DFT results

According to SevenNet-0 (machine-learned potential), ordered SnS0.4Te0.6 (Cm, monoclinic) (+2% biaxial strain parallel to (001)) (remark: without LO-TO splitting) has a top optical phonon of 175 cm⁻¹. At the HSE06+D3(BJ) level, Ba2GeI6 (R-3m, rhombohedral) (remark: without LO-TO splitting) shows a top optical phonon of 147 cm⁻¹. At the DFT-PBEsol level, LaKO2 (R-3m, rhombohedral) (under 5 GPa) (remark: without LO-TO splitting) shows a top optical phonon of 434 cm⁻¹. At the SevenNet-l3i5 (machine-learned potential) level, NiPt (R-3m, rhombohedral) (+1% biaxial strain parallel to (11-20)) (remark: without LO-TO splitting) shows a top optical phonon of 255 cm⁻¹. At the DFT-r2SCAN level, chalcopyrite magnesium silicon arsenide (I-42d, tetragonal) (remark: without LO-TO splitting) shows a top optical phonon of 393 cm⁻¹. According to DFT-PBEsol, GaRuMg (Pmmm, orthorhombic) (+1.6% biaxial strain parallel to (100)) (remark: without LO-TO splitting) has a top optical phonon of 305 cm⁻¹. At the DFT (LDA) level, AgMoHf2 (Fm-3m, cubic) (remark: without LO-TO splitting) shows a top optical phonon of 181 cm⁻¹. According to HISS, PtSrP2 (P2/m, monoclinic) (remark: without LO-TO splitting) has a top optical phonon of 446 cm⁻¹.